First-principles data

r²SCAN predicts that orthorhombic Ca3Au3Sn2 in Cmcm has a volume of 24.8 Å³ per atom.
r²SCAN predicts that Y2PdPt4Al3 in P-4m2 has a volume of 18.3 Å³ per atom.
r2SCAN+rVV10 gives trigonal KGaThCl6 in P-31c a volume of 32.3 Å³ per atom.
r²SCAN gives rhombohedral Pu2AsS in R-3m a volume of 24.2 Å³ per atom.
r²SCAN predicts that tetragonal CaLa2Cu in P4/mmm has a volume of 33.1 Å³ per atom.
r2SCAN+rVV10 gives orthorhombic SrCaCdAsP in Cmc21 a volume of 25.4 Å³ per atom.
r2SCAN+U predicts that monoclinic KCe3Br8 in C2/m has a volume of 41.2 Å³ per atom.
r2SCAN+rVV10 predicts that monoclinic C10H8Br2Cl2CuN2 in P21/c has a volume of 13.3 Å³ per atom.